Computed values

HSE gives Y2GaP (space group C2/m) a N(E) within ~0.4 eV of E_F of 0.363 states/eV per atom and a highest zone-center phonon frequency of the computed cell of 307.3 cm^-1.